Computed values

isolated Co adatom on H-covered Ru(0001) (1 ML H, fcc sites) | r2SCAN+rVV10 (remark: this method missed its lab check on metal adatoms) | adsorption energy from the free atom (negative if bound): -3.163 eV
Cu/Ir(111) (single adatom, 3% biaxial tensile strain) | RPBE (remark: the same calculation in r2SCAN+rVV10 missed its lab check on metal adatoms) | adsorption energy from the free atom (negative if bound): -2.863 eV
single Bi adatom on the Mo(110) surface | PBEsol (remark: the same calculation in r2SCAN+rVV10 missed its lab check on metal adatoms) | adsorption energy from the free atom (negative if bound): -4.639 eV
isolated C atom on a single WSe2 layer | rev-vdW-DF2 (remark: not checked against measurements; the adatom is metastable, as it's lower once it enters or rearranges the surface) | adsorption energy from the free atom (negative if bound): -4.310 eV